Simulation summary

Within r2SCAN, an O atom (bonded to 1 In, 1 Ga and 1 Zn; 3.34 Å from the defect) at an O vacancy (charge 0; the missing O was bonded to 1 In, 1 Ga and 2 Zn; nearest metals Ga at 1.5 Å, In at 1.9 Å, Zn at 2.2 Å, Zn at 2.5 Å and In at 3.5 Å) in non-crystalline InGaZnO4 formed by cooling at 270 kelvin per picosecond (remark: such values missed their lab check; a learned potential made the glass) is found to have a ¹⁷O quadrupolar coupling constant C_Q of 5.63 MHz and an EFG asymmetry parameter η of 0.03.
Within LC-ωPBE-D3(BJ)/SMD//B3LYP-D4, the breaking of the Ge-O bond in a cluster model of GeO2, GeCl3-OGeH3, on reaction with F⁻ in the aqueous phase (3 further explicit waters, etchant at 1 mol/L, associative path) (remark: this method missed its lab check; rough, as its top isn't a saddle) is found to have a maximum Gibbs energy rise from the reactants or any minimum to a later transition state at 25 °C of 44.2 kJ mol⁻¹ and a log10 of the reaction rate per bond in 1/s from the Eyring equation at 25 °C with 1 M etchant of 5.1.
An ordered monolayer of the amine C10H6F17N (R-NH2 → RNH2*, R = 1H,1H,2H,2H-perfluorodecyl) on bare (111) surface of Cu2O was studied in optB88-vdW on rev-vdW-DF2 geometries (remark: this kind of calculation missed its lab check; a non-stoichiometric surface may be more stable; at one density or more, includes a rearrangement of the surface; at one density or more, the reference surface relaxed to a lower form), where its energetically most favorable coverage on a per-molecule basis (out of 1.61, 2.15 and 3.23) equals 1.61 molecules/nm².
the gas-phase ion-pair formation e⁻ + EtPO3H2 → CH3CH2P(O)OH⁺ + OH⁻ + e⁻ (parent molecule: ethylphosphonic acid) was studied in ωB97M-V//ωB97X-D3(BJ) (remark: not checked against measurements), where its thermochemical onset at 0 K equals 10.70 eV.
Within HSE06, the complex formed by Y on the In site and a missing In atom in bixbyite diindium trioxide (Ia-3) (in the lowest form on its migration path) (remark: a rival form or path lies close; not checked against measurements) is found to have a lowest principal elastic dipole moment at charge -3 and EF = Ev (positive sign: defect expands the lattice) of 12.1 eV, a middle eigenvalue of the elastic dipole tensor, charge state -3, EF at the valence band maximum (positive for lattice expansion) of 14.8 eV and a largest elastic dipole eigenvalue at charge -3, Fermi energy at the valence-band maximum (positive if the lattice expands) of 19.3 eV.
Within ωB97X-D3(BJ), gaseous FeH(CO)3⁺ (triplet, cation of: tricarbonylhydridoiron) is found to have an internuclear separation R(Fe–H) of 1.521 angstrom, a minimum center–ligand bond length r(Fe–C) of 1.893 angstrom, a maximum centre-to-ligand Fe–C distance of 2.057 angstrom, a minimum C-Fe-C angle of 98 °, a max. bond angle C-Fe-C of 162 ° and a smallest carbon–iron–hydrogen angle of 79 °.
a freestanding HfO2 membrane with (100) faces and 8 cation layers, derived from the tetragonal P42/nmc polymorph (indexed on a 3.6 × 3.6 × 5.2 Å cell, with 1 H2O taken up on each face per 37 Å² cell) was studied in r2SCAN on r2SCAN+rVV10 geometries (remark: not checked against measurements; it may have no barrier to the lower form; sensitive to the arrangement of H; only metastable), where its absolute electrostatic potential energy difference between the vacuum regions on either side of the slab equals 1.11 eV.
Within PBE0-D3(BJ)//ωB97X-D3(BJ), gaseous Ir(NMe2) (name: (dimethylamido)iridium) (remark: the singlet is spin-contaminated, so the true gap is probably about twice this) is found to have a singlet–triplet splitting ΔEST (singlet minus triplet, no ZPE) of 0.21 eV.
An O atom (of a hydroxyl; neighbours Ga at 1.90 Å (which has 4 O), Zn at 2.14 Å (4 O), Zn at 2.33 Å (4 O); H at 0.989 Å; 0.99 Å from the defect) at interstitial H (charge +1; as a hydroxyl; nearest metals Ga at 2.4 Å, Ga at 2.6 Å, Zn at 2.6 Å, Zn at 2.6 Å and Zn at 2.6 Å) in amorphous Ga-Zn-O with Ga:Zn = 1:1 was studied in LAK on r2SCAN geometries (remark: such values missed their lab check; a learned potential made the glass; includes a lasting rearrangement of the glass), where its ¹⁷O quadrupolar coupling constant C_Q equals -5.53 MHz and its EFG asymmetry parameter η equals 0.10.
Within HSE06, interstitial F in 2H-WSe2 (P63/mmc) (with the pure elements as reservoirs) (remark: a lower state may be missing; not checked against measurements) is found to have a formation energy for EF in the middle of the band gap of -1.08 eV, a defect charge state q (EF at midgap) of -1 e and a charge-state -1 formation energy (EF at the VB maximum) of -0.32 eV.
K adatom on a free-standing h-BN monolayer with a 21.8° 5-7 grain boundary with N-N bonds (where it lands from above) was studied in r2SCAN+rVV10, where its q_Bader(K) equals 0.20 e, its Hirshfeld spin population of K, N↑ − N↓ equals 0.72 Bohr magnetons, its spin moment of the whole cell (N↑ − N↓) equals 1 Bohr magnetons, its shortest potassium–nitrogen distance equals 3.19 angstrom and its shortest potassium–boron distance equals 3.55 angstrom.
wurtzite-type AlN with magnesium substituted on 16.7% and titanium on 16.7% of the cation sites ((0001) film at +1% biaxial strain, one quasi-random Al32Mg8Ti8N48 cell) was studied in r2SCAN+rVV10 (remark: this method missed its lab check), where its thickness-extensional coupling factor squared, k_t² equals 16.9 %.
The etch step (*Si)2SiCl2 + F2(g) → (*Si)SiCl2F + *SiF (F2 breaking the Si-Si back bond; once the site has reacted with 1 Cl2) on Si(111) terminated with one Cl per outermost Si atom (1.15 nm² cell) was studied in RPBE//r2SCAN+rVV10 (remark: r2SCAN+rVV10 missed its lab check on barriers; a lower path may exist; a structure isn't fully relaxed; an adsorbed atom starts beneath the surface; includes the strain of a crowded layer), where its activation energy Ea, referenced to the adsorbed state equals 0.73 eV, its transition-state energy vs. reactants at infinite separation equals 0.81 eV and its overall energy barrier (largest energy rise from any state to any later state) equals 0.81 eV.
Within HSE06, zinc-blende indium monophosphide is found to have a P self-force constant (same in all directions) of 10.9 eV/Å².
the gas-phase reaction Sn(NHMe)4 → SnH(NHMe)3 + HN=CH2 was studied in ωB97M(2)//PBE0-D3(BJ) (remark: not checked against measurements), where its one-step enthalpy of the transition state relative to the reactants at 298 K equals 234.9 kJ mol⁻¹.
the gas-phase dissociative ionization e⁻ + GeMe(OMe) → Ge(OMe)⁺ + CH3 + 2 e⁻ was studied in PBE0-D3(BJ)//ωB97X-D3(BJ) (remark: not checked against measurements), where its thermochemical onset at 0 K equals 9.27 eV.
Within HISS, interstitial H near the interface of SiO2 on Si0.5Ge0.5(001) strained to Si (8.4 Å into the Si0.5Ge0.5 from interface 1, bonded to 1 Ge + 1 Si at charge +1, bonded to 1 Si at charge -1) (remark: one site in one model; the same calculation in HSE06 missed its lab check) is found to have a disproportionation energy U_eff for 2 D^q → D^(q+1) + D^(q−1), q = 0 of -0.53 eV.
aniline adsorbed on hydroxylated hexagonal La2O3(0001), with 10.0 OH per nm² (coverage 0.83 per nm², intact) was studied in RPBE-D3//r2SCAN+rVV10 (remark: not checked against measurements; one of several forms of this termination; the surface is metastable, as it has a lower form; a bond of the surface opens), where its adsorption energy, defined as E(adsorbate/surface) − E(surface) − E(free adsorbate) equals -1.03 eV.
Within r2SCAN+rVV10//rev-vdW-DF2, the CH2CH2CH2CHCH ring adsorbed on Mo(321) (remark: the same calculation in rev-vdW-DF2 missed its lab check) is found to have an energy of adsorption (negative = exothermic) of -2.18 eV and a formation energy with CH4(g) and H2(g) as reference states of 3.24 eV.
Within r2SCAN-D4//ωB97X-D3(BJ), the gas-phase dissociative electron attachment e⁻ + IMe → C5H7N2⁻ (SMILES [CH2]n1[c-][n+](C)cc1) + H (parent molecule: 1,3-dimethylimidazol-2-ylidene) (remark: not checked against measurements) is found to have a thermochemical onset at 0 K of 3.66 eV.
Within HSE06, Pt on Si's site in alpha-quartz SiO2 (P3221) (charge 0, spin 1, about C2 symmetry, nucleus: O with 2 Si at 1.61 to 1.62 Å, 4.22 Å from the atom with the most spin, mean of 2 alike) is found to have a ¹⁷O isotropic hyperfine coupling constant of -0.41 MHz, an anisotropic ¹⁷O hyperfine coupling constant b (A∥ = a + 2b) of -1.54 MHz, an electric quadrupole interaction constant eQV_zz/h of O-17 of -4.82 MHz, an EFG asymmetry parameter η of 0.38, a N↑ − N↓ in the atom's Voronoi cell of 0.015 electrons and a p-projected spin magnetization within the atom's PAW sphere of 0.013 electrons.
Within r2SCAN+rVV10 on rev-vdW-DF2 geometries, an ordered monolayer of the alcohol C18H38O (R-OH → RO* + ½ H2, R = octadecyl) on bare (111)-oriented copper surface (remark: this kind of calculation missed its lab check) is found to have an energetically most favorable coverage on a per-molecule basis (out of 3.64, 4.55 and 5.21) of 4.55 molecules/nm².
CH2F2 adsorbed on amorphous Al2O3 with 7.2 OH per nm² (coverage 0.90 per nm², intact) was studied in r2SCAN+rVV10 (remark: one small patch, and a learned potential made the glass; the surface is metastable, as it has a lower form), where its surface deformation energy equals 0.13 eV, its adsorbate preparation energy equals 0.04 eV, its interaction term of the adsorption energy, with adsorbate and surface in their deformed geometries equals -0.77 eV, its nonlocal correlation contribution to the adsorption energy (dispersion) equals -0.17 eV, its zero-point energy change upon adsorption (ΔZPE) equals 0.04 eV and its harmonic wavenumber of the highest-frequency adsorbate mode equals 3172 cm^-1.
An O atom (bonded to 2 In and 2 Zn; 2.65 Å from the defect) at an O vacancy (charge 0; the missing O was bonded to 2 In and 1 Zn; nearest metals In at 1.7 Å, Zn at 1.8 Å, In at 1.9 Å, In at 3.3 Å and Zn at 3.3 Å) in amorphous In-Ga-Zn oxide (In:Ga:Zn = 3:1:1) was studied in LAK on r2SCAN geometries (remark: such values missed their lab check; a learned potential made the glass; it may ionize in a larger cell; includes a lasting rearrangement of the glass), where its ¹⁷O quadrupolar coupling constant C_Q equals -2.70 MHz.